Computed values

Calculations on gaseous Zn(MeCp) (name: (methylcyclopentadienyl)zinc) with binary-encounter-Bethe (BEB) theory on Hartree-Fock orbitals with an ωB97M-V threshold (remark: this method missed its lab check) yield a maximum total ionisation cross section by electron impact of 16.4 Å².

Calculations on a Ga atom (bonded to 4 O at 1.79 to 1.93 Å) in amorphous In-Ga-Zn oxide (In:Ga:Zn = 3:2:1) (defect-free, quenched sample 4) with LAK on r2SCAN geometries (remark: such values missed their lab check; a learned potential made the glass) yield a ⁷¹Ga quadrupole coupling constant (C_Q) of 22.6 MHz.